First-principles data

With r2SCAN, we obtain for InGaBAs3 (Imm2) a formation energy of -0.08 eV/atom.
With HSE06, we obtain for Nb3Mo3Ge2Si (P-62m) a formation energy of -0.54 eV/atom.
With r2SCAN, we obtain for Ti3Mo3AgCu (R3) a formation energy of 0.07 eV/atom.
Calculations on TiNbSnC (P-6m2) with PBEsol yield a formation energy of -0.69 eV/atom.
Calculations on Ga3Al2N4Sb (R3m) with r²SCAN+D3(BJ) (remark: doubtful: it includes the strain energy of another functional's geometry) yield a formation energy of -0.85 eV/atom.
Calculations on Mg4STe3 (Pmm2) with SevenNet-0 (machine-learned potential) yield a formation energy of -1.01 eV/atom.
With MS1, we obtain for Ti2Si (P4/nmm) a formation energy of -0.56 eV/atom.
With r²SCAN+rVV10, we obtain for Pb5SnS4Se2 (P-3m1) a formation energy of -0.67 eV/atom.
Calculations on MgZn2F6 (P-31m) with rev-vdW-DF2 yield a formation energy of -2.71 eV/atom.
With HSE06+D3(BJ), we obtain for Hf3ZrS8 (Pm) a formation energy of -1.87 eV/atom.
With r2SCAN, we obtain for TiSnSe4 (P2221) a formation energy of -0.71 eV/atom.
Calculations on Pb2GeSiSe8 (C2/m) with SCAN+rVV10 (remark: doubtful: it includes the strain energy of another functional's geometry) yield a formation energy of -0.14 eV/atom.
Calculations on YScAg2 (Fm-3m) with vdW-DF3-opt2 yield a formation energy of -0.33 eV/atom.
With rVV10, we obtain for P2Te5 (C2/m) a formation energy of 0.14 eV/atom.
In experiments on ZrB2 (P6/mmm), the formation enthalpy is -322.6 kJ/mol (single crystal, 298.15 K, recommended value). Calculations on AlB2-type zirconium diboride (P6/mmm) with RPA@r²SCAN yield a formation energy of -1.06 eV/atom.
Calculations on MgTiSiO5 (Cc) with PBEsol yield a formation energy of -2.92 eV/atom.
Calculations on TaPt2 (I4/mmm) with RPA@r²SCAN yield a formation energy of -0.81 eV/atom.
With PET-MAD-S 1.6 (machine-learned potential), we obtain for CaSnF6 (Fm-3m) a formation energy of -3.32 eV/atom.
Calculations on K2CaMgP2 (P-4m2) with r2SCAN yield a formation energy of -0.86 eV/atom.
Calculations on Mn8N (Fm-3m) with MACE-MPA-0 (machine-learned potential) yield a formation energy of -0.13 eV/atom.
Calculations on VFeCoAl (F-43m) with PBEsol yield a formation energy of -0.42 eV/atom.
Calculations on CsNaSn2Cl6 (R3) with PET-MAD-S 1.6 (machine-learned potential) yield a formation energy of -1.57 eV/atom.
Calculations on TiZrZn2 (P4/mmm) with r²SCAN+SOC yield a formation energy of -0.28 eV/atom.
With HSE06, we obtain for TaAg2In (P2/m) a formation energy of 0.26 eV/atom.